Co2 Ir1 Ti1 in P4/mmm, Zr_Ti defect, on 1 of 8 sublattice sites
functional: r²SCAN+SOC
density of states within about 0.4 eV of the Fermi energy: 0.995 states/eV per atom

Li2 N2 U1(112̄0) in P3̄m1, 3.4 Å thin film
functional: r2SCAN meta-GGA
remark: doubtful: it includes the strain energy of another functional's geometry
surface energy γ: 1.03 J m-2

Cu1 Rh3 in I4/mmm, Ag_Cu defect, on 1 of 8 sublattice sites
functional: r2SCAN meta-GGA
energy of substitution: 0.93 eV

Ag5 Al4(110) in I4/mmm, 12.3 Å thin film
functional: HSE06 hybrid DFT
remark: doubtful
density of states within about 0.2 eV of the Fermi energy: 0.217 states/eV per atom